DFT results

1. tetragonal MoSiTc$_2$ (space group #123), (104) facet: PBEsol vacuum work function 4.77 eV
2. hexagonal B$_4$ScTa (space group #191), (11$\bar{2}$4) facet: r2SCAN vacuum work function 3.94 eV
3. tetragonal Be$_2$Fe$_2$RuSi$_3$ (space group #123), (110) facet, spin polarisation off: r2SCAN vacuum work function 4.76 eV
4. trigonal In$_2$S (indium(I) sulfide) (space group #164), (10$\bar{1}$0) facet: r2SCAN vacuum work function 3.74 eV